1. an O vacancy near the interface of Al2O3 on GaN(0001), 4.7 Å into the amorphous Al2O3 from interface 2, the N face, (000-1), of GaN against Al2O3, at a site bonded to 3 Al: HSE (remark: one site in one model; this method missed its lab check; includes rebonding) defect transition level above the valence band of GaN for charge +1 → 0, without lattice relaxation after the transition 3.98 eV, E_relax after vertical transition (+1 → 0) 1.06 eV, defect transition level above the valence band of GaN for charge 0 → +1, without lattice relaxation after the transition 1.32 eV, E_relax after vertical transition (0 → +1) 1.60 eV, 1D configuration coordinate offset ΔQ, charge states +1/0 3.3 amu^½ Å
2. interstitial H near the interface of SiO2 on GaN(1-100), 5.7 Å into the GaN from interface 1, bonded to 1 Ga + 1 N at charge +1, bonded to 3 Ga at charge -1: HSE (remark: one site in one model; one charge is only metastable; the H stays a proton, with its electrons on the stack's own atoms; this method missed its lab check) defect transition level above the valence band of GaN for charge 0 → +1, without lattice relaxation after the transition 2.38 eV, E_relax after vertical transition (0 → +1) 0.97 eV, 1D configuration coordinate offset ΔQ, charge states +1/0 2.6 amu^½ Å
3. dangling bond of N3≡Ga• type near the Si₃N₄ interface with both polar faces of GaN, 0.6 Å into the GaN from interface 1, the Ga face, (0001), of GaN against Si3N4: HSE (remark: one site in one model; a metastable level; this method failed its lab check on Si and SiC) defect transition level above the valence band of GaN for charge 0 → +1, without lattice relaxation after the transition 1.46 eV, E_relax after vertical transition (0 → +1) 1.19 eV, 1D configuration coordinate offset ΔQ, charge states +1/0 4.3 amu^½ Å